Calculated properties

formula & space group & system & functional & remark & surface formation energy [J/m2] \\
\hline
(001)-oriented monoclinic WGeSi surface & C2/m & 6.1 Å film & GGA-PBE & - & 1.39 \\
(001)-oriented tetragonal Zr2TaC3 surface & I4/mmm & 6.9 Å film & GGA-PBE & doubtful: it includes the strain energy of another functional's geometry & 1.54 \\
Sc3InN4 & P4/mmm & (110) surface, 9.0 Å film & GGA-PBEsol & - & 1.17 \\
(11-20)-oriented hexagonal CaGa2 surface & P6_3/mmc & 9.0 Å film & PET-OMat-S (machine-learned potential) & - & 0.90 \\